Computed values

## oxygen vacancy in amorphous mixed In–Ga oxide, metal ratio In:Ga = 2:1, 180-atom sample no. 3
HSE06 (relaxed in HSE06) results
remark: a learned potential made the glass; not checked against measurements; the RPA puts such levels lower in energy
defect level +2/0 below E<sub>C</sub> (positive = below the CBM), with each charge state at its minimum-energy site: -0.34 eV

## interstitial H in amorphous In-Zn oxide (In:Zn = 5:1), 174-atom sample no. 4
DD-PBE0 results
remark: a learned potential made the glass; not checked against measurements
E<sub>CBM</sub> − ε(+1/-1) for the lowest-energy site at each q (hydride only at q = -1): -1.14 eV
defect level +1/-1 below E<sub>C</sub> (positive = below the CBM), with each charge state at its minimum-energy site: -0.50 eV